First-principles data

SevenNet-l3i5 (machine-learned potential) gives GaAlB3N5 (R3m) an isotropic shear modulus μ (Hill approximation) of 123.8 GPa, a VRH Young's modulus of 321.6 GPa, an elastic constant C11 of 432.9 GPa, an elastic constant C12 of 232.1 GPa, an elastic constant C13 of 113.2 GPa and an elastic constant C33 of 616.6 GPa.
rVV10 gives Rh2Cl2I3Br (P1) an isotropic shear modulus μ (Hill approximation) of 10.20 GPa, a VRH Young's modulus of 26.73 GPa, a maximum phonon frequency at Γ (simulation cell) of 266.9 1/cm, a ΔH_mix relative to RhClI2 (C2/m) and RhClBr2 (C2/m) of 1.042 meV atom⁻¹ and a Voigt-Reuss-Hill Poisson ratio ν_VRH of 0.310.
PET-OMat-S (machine-learned potential) gives V4GaGeC2 (P-6m2) an isotropic shear modulus μ (Hill approximation) of 116.3 GPa, a VRH Young's modulus of 284.1 GPa, an elastic constant C11 of 306.3 GPa, an elastic constant C12 of 90.93 GPa, an elastic constant C13 of 111.2 GPa and an elastic constant C33 of 289.8 GPa.
PBEsol predicts that Hg3ZnS3Te (R3m) has an isotropic shear modulus μ (Hill approximation) of 17.30 GPa, a VRH Young's modulus of 47.07 GPa, an elastic constant C11 of 79.29 GPa, an elastic constant C12 of 40.48 GPa, an elastic constant C13 of 42.54 GPa and an elastic constant C33 of 98.82 GPa.